First-principles data

DD-RSH-CAM with spin-orbit coupling gives NaLi₂Al₃Sb₂Te₂Br₂ (space group Pmc2₁, No. 26) a computed band-gap energy of 2.35 eV. r2SCAN+rVV10 predicts that Hg3TeS2 (space group Cc) has a volume of 28.4 Å³ per atom. r2SCAN meta-GGA predicts that FeNi4Cd (space group F-43m) has a volumetric mass density of 8.99 g/cc, a formation energy with respect to competing phases of 178 meV/atom, a cohesive energy of the solid of 3.97 eV/atom and an electronic density of states at the Fermi level N(EF) of 0.76 per eV per atom. r2SCAN meta-GGA gives a (101)-oriented surface of Ag₂BeSiS₄ (space group I4̄, No. 82) a surface energy σ of 0.47 J/m2.